Calculations on HCl-mediated Sc–O bond scission in the Sc₂O₃ model cluster ScCl₂(H₂O)-OSc(OH)₂(H₂O) in water (route starting with metal binding of the new group, in 1 M pre-associated etchant with 3 extra explicit solvent waters) with ωB97M-V/SMD//B3LYP-D4 (remark: this method missed its lab check; the metal has fewer neighbors than in many solids, so may react far more easily than its film; the metal may hold too few waters; ωB97M-V's barriers on metals are below measured ones; forms with a further bridge, which can be much lower, were left out) yield a Gibbs energy barrier at 25 °C (largest rise from the reactants or any minimum reached first) of 62.1 kJ/mol and a log10 of the Eyring rate per bond in s⁻¹ (25 °C, 1 mol/L of preassociated etchant) of 1.9.
Calculations on the dissociation of adsorbed (CH₃)₃CNH₂ into adsorbed CH₃C(CH₂)(CH₃)NH₂ and H on Cl-precovered Rh(111) (6.0 Cl atoms per nm²) (cell cross-section 1.01 nm^2) with harmonic transition-state theory on r2SCAN+rVV10//rev-vdW-DF2 (remark: the same calculation in rev-vdW-DF2 missed its lab check on clean surfaces' barriers; the barrier may be too high, as the path starts above the reactants' lowest state; the slab's lower magnetic state isn't used; may be too fast, as any rise to the separated fragments isn't counted) yield a log10 of the forward rate constant in s⁻¹ (200 °C) of 5.5, a log10 of the forward rate constant in s⁻¹ (300 °C) of 6.8 and a log10 of the forward rate constant in s⁻¹ (400 °C) of 7.6.
With RPBE, we obtain for a lone Hf adatom at a step of Cu(100) whose edge runs along a close-packed row (remark: the adatom is metastable, as it's lower once it enters or rearranges the surface) an energy at the step's foot relative to the terrace of -0.742 eV.
Calculations on the reaction GeCl3* → GeCl2* + Cl* (decomposition of an adsorbed fragment; the group's Cl moves to a surface Si atom that is two bonds from its site, and its Ge atom bonds to a surface Si atom that is two bonds from its site) at the two atoms of one dimer (Si-GeCl3 and Si-Cl) on otherwise uncovered silicon (001) surface with 2×1 periodicity (periodic surface cell, 2.36 nm²) with r2SCAN+rVV10 (remark: this method missed its lab check on barriers; may be too high, as neighbouring dimers tilt alike at a saddle; the path was followed in a higher electronic state; the surface rearranged as it relaxed) yield an activation barrier (from the start of the path) of 0.35 eV and a reverse barrier of 1.40 eV.
With r2SCAN+rVV10, we obtain for the reaction O-Fe(C5H5)* + H2S → O-Fe(SH)* + CpH (co-reactant's ligand exchange; following O-H* + FeCp2 → O-Fe(C5H5)* + CpH; the grafted Fe is bonded to one O and one OH of the surface) on α-cristobalite SiO₂(101) with 4.9 Q3 silanols (single Si-OH) per nm² (periodic surface cell, 1.63 nm²) (remark: this method missed its lab check on barriers) an activation barrier (from the adsorbed state) of 0.57 eV, a transition-state energy (relative to the separated reactants) of 0.02 eV, a reverse barrier (from the adsorbed products) of 0.94 eV and an overall barrier (largest rise from any state to a later one, desorption included) of 1.10 eV.
Calculations on a nearest-neighbor C_{O}–Hᵢ pair in beta-Ga₂O₃ (space group C2/m) (O site surrounded by 3 Ga atoms averaging 1.91 Å away, m_tot(q = +1) = 0 μB, m_tot(q = 0) = 1 μB, q = +1 not in its ground-state configuration) with HSE06 (remark: one charge is never the lowest (negative U)) yield a transition level above valence band (+1/0) of 2.75 eV and a transition level below conduction band (+1/0) of 1.46 eV.
With HSE06, we obtain for a nearest-neighbor Ta_{Hf}–Nᵢ pair in monoclinic HfO₂ (space group P2₁/c) (charge -3, spin 1/2, about C1 symmetry, nucleus: N with 1 Ta at 2.10 Å, 3 Hf at 2.12 to 2.23 Å and 1 O at 2.38 Å, part of the defect, 2.1 Å from the atom with the most spin) (remark: the sign means little, as η is near 1) a quadrupole coupling eQVzz/h of ¹⁴N of -0.63 MHz and a field-gradient asymmetry η of 0.97.
Calculations on the aqueous cleavage of the Si-O bond of Si(CH3)2-O in the ring Si(CH3)2O(SiH2O)3 (a cluster model of a low-k organosilicate) by water (helped by H3PO4) (3 extra explicit H2O, [etchant] = 1 M, direct route, no adduct) with LC-ωPBE-D3(BJ)/SMD//B3LYP-D4 (remark: this method missed its lab check) yield a Gibbs energy of the reactant complex relative to the separated reactants (25 °C) of 18.8 kJ/mol, a Gibbs energy of the transition state relative to the separated reactants (Si-O forms, Si-O breaks and 2 H transfers, 25 °C) of 98.7 kJ/mol and a Gibbs energy of the product complex relative to the separated reactants (25 °C) of 30.6 kJ/mol.
Calculations on a freestanding (111)-oriented ZrO₂ thin film 6 cation layers thick, cut from the ferroelectric orthorhombic Pca2_1 phase (polar axis c, 1 × (OH⁻ on +P face, H⁺ on −P face) per 46 Å² cell, 2 Al on Zr sites and 1 O vacancy per cell, dopants in the outermost cation plane on the negative side) with r2SCAN on r2SCAN+rVV10 geometries (remark: not checked against measurements; includes a lasting rearrangement of the host; sensitive to the arrangement of H) yield a change on doping in the vacuum-level step (polarization's positive face minus polarization's negative face) of -0.91 eV.
With ωB97X-D3(BJ), we obtain for the gas-phase abstraction RhF6 + SiCl3 → RhF5 + SiCl3F a Hirshfeld charge on the Rh in the first product of 0.99 e, a Si-F distance (new bond in the second product) of 1.58 Å, a Si-F Mayer bond order (new bond in the second product) of 1.18 and a Hirshfeld charge on the Si in the second product of 0.42 e.
Calculations on a nearest-neighbor Y_{Al}–Y_{Al} pair in corundum (Al₂O₃) (charge +1, spin 1/2, about C1 symmetry, nucleus: O with 4 Al at 1.86 to 1.99 Å, 2.57 Å from the atom with the most spin) with HSE06 yield an isotropic ¹⁷O hyperfine coupling a of -6.24 MHz, an axial ¹⁷O hyperfine coupling b (A∥ = a + 2b) of -8.31 MHz, a quadrupole coupling eQVzz/h of ¹⁷O of 1.81 MHz, a field-gradient asymmetry η of 0.69, a net spin on the atom (in its Voronoi cell) of 0.045 electrons and a net s spin on the atom (in its PAW sphere) of 0.001 electrons.
Calculations on an ordered monolayer of the carboxylic acid C7H6O2 (R-COOH → RCOO* + ½ H2, R = phenyl) on clean (100) facet of TiC (3.06 molecules/nm², 2 per cell) with optB88-vdW on rev-vdW-DF2 geometries (remark: not checked against measurements) yield a reaction energy per molecule (from the uncoated surface and the gas, negative if favourable) of -1.51 eV.